Simulation summary

According to r²SCAN, tetragonal Sc$_{5}$In$_{4}$Ge (space group P4/mmm, No. 123) has a density of states within about 0.2 eV of the Fermi energy of 0.951 states/eV per atom. According to LDA, trigonal Ti$_{7}$W$_{6}$O$_{30}$ (space group P3, No. 143) has a formation energy per atom of -2.9 eV per atom. At the PBEsol level, tetragonal Ti$_{2}$Ir$_{2}$Co$_{2}$ZnGa (space group P-4m2, No. 115) (remark: without LO-TO splitting) shows a highest-frequency Γ mode without LO–TO splitting of 308 cm⁻¹. According to r²SCAN, trigonal ordered Rb$_{0.5}$K$_{2.5}$P (space group P3m1, No. 156) has an atomic volume of 36 Å³/atom. At the PBEsol level, cubic GdAu$_{2}$Pb (space group Fm-3m, No. 225) shows a magnetic moment of 1.7 μ_B/atom. At the PBEsol level, tetragonal RbCuCoTe$_{2}$ (space group I-4m2, No. 119) shows a magnetic moment of 0.4 μ_B/atom. At the LDA level, HfTiNbGa (space group P4mm) shows a computed bandgap of 0.0 eV. According to PET-OMat-S (machine-learned potential), Ag2ZnGeSe2Te2 (space group C2) has an atomic volume of 29 Å³/atom. According to MACE-MPA-0 (machine-learned potential), monoclinic Ti$_{2}$NiAs (space group P2$_{1}$/m, No. 11) (remark: without LO-TO splitting) has a highest-frequency Γ mode without LO–TO splitting of 228 cm⁻¹. At the PET-OMat-S (machine-learned potential) level, trigonal Mo$_{3}$Co$_{2}$NiSi$_{3}$ (space group P3m1, No. 156) (-2% uniaxial strain along [1-100]) shows an atomic volume of 14 Å³/atom. At the GAM level, rhombohedral MgLa$_{2}$ZrO$_{6}$ (space group R-3, No. 148) (remark: without LO-TO splitting) shows a highest-frequency Γ mode without LO–TO splitting of 657 cm⁻¹. At the PBEsol level, rhombohedral Sn$_{3}$CuNi$_{2}$ (space group R-3c, No. 167) shows a computed bandgap of 0.0 eV.